hybrid DFT (HSE06) gives a Cl substitutional on O in spinel Mg2VO4 (6.25% Cl doping) a net spin moment of the cell of 5 μB and a largest spin moment on one atom of 1.552 μB.

optPBE-vdW predicts that a neutral In-on-Sb antisite (next to 1 Al and 3 Ga) in In2Ga4AlSb7 in Imm2 (28-atom cell) (remark: doubtful) has a net spin moment of the cell of 0.219 μB and a largest spin moment on one atom of 0.032 μB.

MS2 gives a Cd substitutional on Li in α-lithium magnesium nitride in F-43m, No. 216 (on 1 of 16 sublattice sites) (remark: doubtful) a net spin moment of the cell of 0.185 μB and a largest spin moment on one atom of 0.012 μB.

DFT (LDA) predicts that a neutral Cd-on-Ge antisite in Cd2GeSe4 in I-4, No. 82 (calculated in a cell of 35 atoms) (remark: doubtful: the moment doesn't fit the electron count, so bands are partly filled on this k-mesh) has a net spin moment of the cell of 0.605 μB and a largest spin moment on one atom of 0.083 μB.

vdW-DF2 predicts that a P substitutional on Se in Hf2SnS5Se in P3m1, No. 156 (on 1 of 4 sublattice sites) (remark: doubtful: the moment doesn't fit the electron count, so bands are partly filled on this k-mesh) has a net spin moment of the cell of 0.750 μB and a largest spin moment on one atom of 0.238 μB.

DFT-PBEsol predicts that a Cu substitutional on Co in Ac2CoSnO6 in C2/m, No. 12 (on 1 of 4 sublattice sites) (remark: not the ground state) has a net spin moment of the cell of 10 μB and a largest spin moment on one atom of 2.578 μB.

PBE0 gives a neutral Ga vacancy (site 3 of 3) in In3Ga3As2Sb4 in P3m1 (36-atom cell) (remark: doubtful) a net spin moment of the cell of 1 μB.

DFT-PBEsol predicts that a Ti substitutional on vanadium in zinc orthovanadate in Cmce, No. 64 (on 1 of 4 sublattice sites) (remark: doubtful) has a net spin moment of the cell of 0.421 μB and a largest spin moment on one atom of 0.044 μB.

DD-r2SCANH predicts that the neutral Hf self-interstitial in Hf2Zr2S7Se in P3m1, No. 156 (calculated in a cell of 48 atoms) (remark: doubtful) has a net spin moment of the cell of 0.500 μB and a largest spin moment on one atom of 0.056 μB.

r2SCAN+D4 gives the neutral As self-interstitial in In4Ga3PAs6 in P1, No. 1 (calculated in a cell of 28 atoms) (remark: doubtful) a net spin moment of the cell of 0.333 μB and a largest spin moment on one atom of 0.080 μB.

r2SCAN+D3(BJ)-ATM predicts that Sc substituting for V (4-fold site) in beta-V2O5 in P21/m (1 in 8) has a net spin moment of the cell of 2 μB and a largest spin moment on one atom of 0.529 μB.

r2SCAN+D3(BJ) predicts that Si substituting for N in rock-salt YN in Fm-3m (1 in 27) (remark: doubtful: the moment doesn't fit the electron count, so bands are partly filled on this k-mesh) has a net spin moment of the cell of 0.778 μB and a largest spin moment on one atom of 0.258 μB.

r2SCAN+rVV10 gives a neutral vacancy on the Br sublattice in a sheet of YHBrI (calculated in a cell of 36 atoms) a net spin moment of the cell of 1 μB.

DFT-PBEsol gives a Sn substitutional on Mo (site 1 of 2) in β′-molybdenum trioxide in P21/c, No. 14 (on 1 of 8 sublattice sites) (remark: doubtful: the moment doesn't fit the electron count, so bands are partly filled on this k-mesh) a net spin moment of the cell of 1.333 μB and a largest spin moment on one atom of 0.118 μB.

DFT-PBEsol predicts that a neutral vacancy on the Cd sublattice (site 5 of 5) in Cd5ZnS5Te in P3m1, No. 156 (calculated in a cell of 36 atoms) (remark: doubtful) has a net spin moment of the cell of 0.109 μB and a largest spin moment on one atom of 0.020 μB.

AM05 predicts that Na substituting for Mg in wolframite-type MgWO4 in P2/c (1 in 4) has a net spin moment of the cell of 1 μB and a largest spin moment on one atom of 0.364 μB.

rVV10 gives a neutral I vacancy in NbCl2BrI in Immm (30-atom cell) a net spin moment of the cell of 1 μB and a largest spin moment on one atom of 0.148 μB.

DFT (r2SCAN) gives a Ga substitutional on Si in silica in Pnnm, No. 58 (on 1 of 16 sublattice sites) (remark: doubtful: the cell isn't fully relaxed) a net spin moment of the cell of 1 μB and a largest spin moment on one atom of 0.361 μB.

r2SCAN+D3(BJ)-ATM predicts that an As substitutional on S (site 1 of 7) in Mg2Zn6S7Se in Pm, No. 6 (on 1 of 14 sublattice sites) (remark: doubtful) has a net spin moment of the cell of 0.333 μB and a largest spin moment on one atom of 0.125 μB.

HISS gives an Ag substitutional on Cu in eta-Ti4Cu2O (on 1 of 8 sublattice sites) (remark: doubtful: the cells may be in different spin or electronic states, so their differences needn't come from the stated change) a net spin moment of the cell of 12.3 μB and a largest spin moment on one atom of 0.773 μB.

DFT-PBEsol gives a neutral U-on-W antisite in UWB4 in Cmmm, No. 65 (calculated in a cell of 24 atoms) (remark: doubtful) a net spin moment of the cell of 1.298 μB.

HSE12 gives a Bi substitutional on Se (site 2 of 2) in RbKLi2Se2 in P4mm, No. 99 (on 1 of 8 sublattice sites) a net spin moment of the cell of 1 μB and a largest spin moment on one atom of 0.409 μB.

hybrid DFT (HSE06) predicts that a Cd substitutional on Na (5-fold site) in sodium manganese pyrophosphate in P-1, No. 2 (on 1 of 8 sublattice sites) (remark: doubtful: two programs disagree under PBEsol) has a net spin moment of the cell of 21 μB.

HSE06+D3(BJ) predicts that a neutral S interstitial in Sn4GeSSe9 in P1 (30-atom cell) (remark: doubtful) has a net spin moment of the cell of 0.497 μB and a largest spin moment on one atom of 0.081 μB.